Calculated properties

Q: What does r2SCAN+rVV10 give for rock salt Al0.67Sc0.33N with As on 2.08% of the anion sites (stress-free, one quasi-random Al32Sc16N47As cell)?
A: The mean Bader charge of Al is 2.52 e, the mean Bader charge of Sc is 1.89 e, the mean Bader charge of N is -2.31 e and the mean Bader charge of As is -2.16 e.

Task: estimate the rev-vdW-DF2 result for RuF5 on Al-precovered Ru(0001) (13.8 Al/nm²) (slab cell with a surface area of 1.02 nm²) (remark: an adsorbed state may be short-lived; it may split as it lands).
Answer: shortest bond from adsorbate Ru to surface Al 2.60 Å, shortest bond from adsorbate F to surface Al 1.76 Å and longest Ru-F bond length within the adsorbate 2.17 Å

Task: estimate the G0W0@ωB97X-D3(BJ)//ωB97X-D3(BJ) result for gaseous NbCl5(NH3) (name: amminepentachloroniobium) (remark: not checked against measurements).
Answer: binding energy of occupied level 13 (counted from the highest, with levels of like energy grouped) 25.1 eV and binding energy of occupied level 14 (counted from the highest, with levels of like energy grouped) 29.7 eV

Q: What does LAK on r2SCAN geometries give for an O atom (bonded to 2 In and 1 Ga at 1.81 to 2.22 Å) in amorphous In-Ga-Zn oxide (In:Ga:Zn = 4:1:1) (defect-free, quenched sample 5) (remark: such values missed their lab check; a learned potential made the glass)?
A: The quadrupole coupling C_Q of ¹⁷O is 4.15 MHz.